crystal	case	theory	remark	thermochemical threshold E_th(0 K) [eV]
gas-phase ion-pair formation e⁻ + AsMe2(OiPr) → AsMe(OiPr)⁺ + CH3⁻ + e⁻	-	CCSD(T)//ωB97X-D3(BJ)	not checked against measurements	9.77
the gas-phase dissociative ionization e⁻ + MgCl(NiPr2) → MgCl⁺ + NiPr2 + 2 e⁻	-	B2GP-PLYP-D3(BJ)//ωB97X-D3(BJ)	not checked against measurements	10.84
gas-phase dissociative ionization e⁻ + Pt(C2Me2)(CO)2 → Pt(CO)2 + MeC≡CMe⁺ + 2 e⁻	C2Me2: 2-butyne	B2GP-PLYP-D3(BJ)//ωB97X-D3(BJ)	not checked against measurements	10.67
gas-phase ion-pair formation e⁻ + Zr(NMe2)3(SMe) → Zr(NMe2)2(SMe)⁺ + NMe2⁻ + e⁻	-	ωB97M-V//ωB97X-D3(BJ)	not checked against measurements	8.94
gas-phase dissociative ionization e⁻ + ZnCl2(NHMe2) → ZnCl(NHMe2) + Cl⁺ + 2 e⁻	-	CCSD(T)//ωB97X-D3(BJ)	not checked against measurements	17.63
gas-phase dissociative ionization e⁻ + Pt(CO)2(NCMe) → Pt(CO)2⁺ + MeCN + 2 e⁻	NCMe: acetonitrile	ωB97M-V//ωB97X-D3(BJ)	not checked against measurements	9.14
gas-phase dissociative ionization e⁻ + TaCl4(NHMe) → TaCl4 + NHMe⁺ (rearranged) + 2 e⁻	-	CCSD(T)//ωB97X-D3(BJ)	not checked against measurements	9.49
the gas-phase dissociative ionization e⁻ + Sc(NH2)(OiPr)2 → Sc(NH2)(OiPr)⁺ + OiPr + 2 e⁻	-	r²SCAN-D4//ωB97X-D3(BJ)	not checked against measurements	10.39
gas-phase dissociative electron attachment e⁻ + BMe2(Me-amd) → BMe2⁻ + Me-amd	Me-amd: N,N'-dimethylacetamidinato	B2GP-PLYP-D3(BJ)//ωB97X-D3(BJ)	not checked against measurements	5.22
gas-phase dissociative ionization e⁻ + ZnH(OSiMe3) → ZnH⁺ + OSiMe3 + 2 e⁻	-	CCSD(T)//ωB97X-D3(BJ)	not checked against measurements	12.69
gas-phase ion-pair formation e⁻ + Ru(allyl)I(CO) → Ru(allyl)(CO)⁺ + I⁻ + e⁻	-	CCSD(T)//ωB97X-D3(BJ)	not checked against measurements; some of this molecule's thresholds have a large triples correction	7.00
gas-phase dissociative ionization e⁻ + W(O)Et4 → W(O)Et3 + C2H5⁺ + 2 e⁻	-	r²SCAN-D4//ωB97X-D3(BJ)	not checked against measurements	9.99
the gas-phase dissociative electron attachment e⁻ + Sn(OH)(iPr-amd) → Sn(OH)⁻ + iPr-amd	iPr-amd: N,N'-diisopropylacetamidinato	PBE0-D3(BJ)//ωB97X-D3(BJ)	not checked against measurements	2.60
gas-phase dissociative electron attachment e⁻ + ZnMePh → ZnPh⁻ + CH3	-	CCSD(T)//ωB97X-D3(BJ)	not checked against measurements	2.02
gas-phase dissociative ionization e⁻ + Hf(NMe2)3(O2CH) → Hf(NMe2)2(O2CH) + NMe2⁺ (rearranged) + 2 e⁻	-	PBE0-D3(BJ)//ωB97X-D3(BJ)	not checked against measurements	9.94
the gas-phase dissociative electron attachment e⁻ + TeH(OtBu) → TeH⁻ + OtBu	-	ωB97M-V//ωB97X-D3(BJ)	not checked against measurements	0.06